Simulation summary

Crystal	System	Method	Remark	E_TS(covered) − E_TS(clean), both relative to the gas phase [eV]
the reaction Ti(N(CH3)2)4* → Ti(CH3NCH2)(N(CH3)2)3* + H* on Si-terminated C54-TiSi2(111) precovered with 8.8 Cl per nm²	1.82 nm² cell	rev-vdW-DF2	this method missed its lab check on clean surfaces' barriers; the layer has a lower arrangement that the search missed; the surface itself rearranges; the layer rearranges into a higher form than its reference, and a lower one may exist; may include a further rebuilding of the surface; the clean surface was searched harder than the layer; it binds differently on the clean surface	1.46
reaction Ir(EtCp)(chd)* → Ir(cyclo[CH2CHCHCHCHCH])(EtCp)* + H* on Ir(111) precovered with 5.0 O per nm²	1.61 nm² cell, chd: 1,3-cyclohexadiene	rev-vdW-DF2	this method missed its lab check on clean surfaces' barriers	-0.04
the reaction Mo(acac)3* → Mo(acac)2* + acac* on Mo(110) precovered with 9.1 H per nm²	1.75 nm² cell, acac: acetylacetonate	r²SCAN+rVV10//rev-vdW-DF2	the same calculation in rev-vdW-DF2 missed its lab check on clean surfaces' barriers; it binds differently on the clean surface	0.81
MoI3–I bond-breaking step MoI4* → MoI3* + I* on Si-terminated Mo3Si(110) with 7.4 CH3 nm⁻² preadsorbed	periodic surface cell of 1.35 square nanometres	optB88-vdW//rev-vdW-DF2	the same calculation in rev-vdW-DF2 missed its lab check on clean surfaces' barriers; the layer has a lower arrangement that the search missed; the layer rearranges into a higher form than its reference, and a lower one may exist; only an estimate, as no saddle converged; it binds differently on the clean surface	3.68
the reaction AlH(CH3)2* → Al(CH3)2* + H* on Al/Ni-terminated NiAl(110) precovered with 3.0 Me-amd per nm²	1.64 nm² cell, Me-amd: N,N'-dimethylacetamidinate	r²SCAN+rVV10//rev-vdW-DF2	the same calculation in rev-vdW-DF2 missed its lab check on clean surfaces' barriers; the clean surface's cell may differ in width	0.60
the reaction Ru(PhEt)(chd)* → Ru(chd)* + PhEt* on Ru(10-15) precovered with 5.9 CO per nm²	1.69 nm² cell, PhEt: ethylbenzene, chd: 1,3-cyclohexadiene	rev-vdW-DF2	this method missed its lab check on clean surfaces' barriers; the clean surface's value is doubtful	0.94
reaction Al(CH3)2Cl* → Al(CH3)Cl* + CH3* on Al-terminated RuAl(100) precovered with 1.9 chd per nm²	1.61 nm² cell, chd: 1,3-cyclohexadiene	RPBE//rev-vdW-DF2	the clean surface's cell may differ in width	0.53
decomposition of surface-bound SiH3Cl to surface-bound SiH3 and Cl on Si-terminated PtSi(011) (b < a < c) bearing an Si precoverage of 15.8 per nm²	periodic surface cell of 1.58 square nanometres	RPBE//rev-vdW-DF2	the search may have missed a lower arrangement of the layer; it binds differently on the clean surface	-0.19
H2* → 2 H* on Cp-precovered Rh(211) (2.2 Cp/nm²)	periodic surface cell of 1.78 square nanometres	RPBE//rev-vdW-DF2	the layer rearranges into a higher form than its reference, and a lower one may exist; the clean surface's cell may differ in width	1.24
reaction RhCl(CO)2* + Si* → Rh(CO)2* + SiCl* on Si-terminated MnP-type RhSi(011) (axes b < a < c) precovered with 12.6 Si per nm²	periodic surface cell of 1.58 square nanometres	RPBE//rev-vdW-DF2	the search may have missed a lower arrangement of the layer	0.58
AlCl3* → AlCl2* + Cl* on Al-precovered Al/Rh-terminated RhAl(110) (15.8 Al/nm²)	periodic surface cell of 1.01 square nanometres	RPBE//rev-vdW-DF2	the surface itself rearranges; the clean surface's value is doubtful	-0.11
reaction Ni(dmap)2* → Ni(CH3N(CH3)CHCH(CH3)O)(dmap)* + H* on Ni/Si-terminated NiSi(111) precovered with 3.9 I per nm²	1.54 nm² cell, dmap: 1-dimethylamino-2-propoxide	optB88-vdW//rev-vdW-DF2	the same calculation in rev-vdW-DF2 missed its lab check on clean surfaces' barriers; the barrier may be far too high, as the path may not begin at the reactant's lowest pose; the layer rearranges into a higher form than its reference, and a lower one may exist; the clean surface was searched harder than the layer	0.87
reaction Co(acac)3* → Co(CH3C(O)CHC(CH2)O)(acac)2* + H* on Si-terminated CoSi2(111) precovered with 2.0 acac per nm²	1.49 nm² cell, acac: acetylacetonate	rev-vdW-DF2	this method missed its lab check on clean surfaces' barriers; it binds differently on the clean surface	0.37
reaction Sc(Me-amd)Cp2* → ScCp2* + Me-amd* on Al/Sc-terminated Al3Sc(111) precovered with 10.3 Sc per nm²	2.03 nm² cell, Me-amd: N,N'-dimethylacetamidinate	rev-vdW-DF2	this method missed its lab check on clean surfaces' barriers; the barrier may be far too high, as the path may not begin at the reactant's lowest pose; it binds differently on the clean surface; the clean surface's value is doubtful	-2.05
reaction CoH(PF3)4* + H* → Co(PF3)4* + H2* on Co/Si-terminated CoSi(100) precovered with 10.2 H per nm²	periodic surface cell of 1.56 square nanometres	r²SCAN+rVV10//rev-vdW-DF2	the same calculation in rev-vdW-DF2 missed its lab check on clean surfaces' barriers; the slab's lower magnetic state isn't used; the clean surface's cell may differ in width	0.63
decomposition of MoF5* to MoF4* + F* over silicon-terminated tetragonal MoSi2(112) with preadsorbed chlorine (6.5 atoms/nm²)	periodic surface cell of 1.24 square nanometres	rev-vdW-DF2	this method missed its lab check on clean surfaces' barriers; the surface itself rearranges; the layer rearranges into a higher form than its reference, and a lower one may exist; may include a further rebuilding of the surface; it binds differently on the clean surface	1.85
Cu(dmap)2* → Cu(CH3N(CH3)CH2C(CH3)O)(dmap)* + H* on the Al-terminated θ-CuAl2(001) slab precovered with 2.7 adsorbed CH3CH(CH2)CH3 per nm²	1.83 nm² cell, dmap: 1-dimethylamino-2-propoxide	RPBE//rev-vdW-DF2	the surface itself rearranges; the search may have missed a lower arrangement of the layer; it binds differently on the clean surface	2.67
the reaction SiHCl3* → SiCl3* + H* on Si-terminated NbSi2(10-12) precovered with 9.1 Cl per nm²	1.53 nm² cell	RPBE//rev-vdW-DF2	the layer has a lower arrangement that the search missed; the surface itself rearranges; counts from the reactant's rearranged layer; the top may be too high, as its layer is in a higher form than the reactant's; the search may have missed a lower arrangement of the layer; may include a further rebuilding of the surface; the clean surface's value is doubtful	2.45
TaCl* → Ta* + Cl* on Al-terminated Al3Ta(110) with 2.9 I/nm² precoverage	periodic surface cell of 1.4 square nanometres	optB88-vdW//rev-vdW-DF2	the same calculation in rev-vdW-DF2 missed its lab check on clean surfaces' barriers	-0.97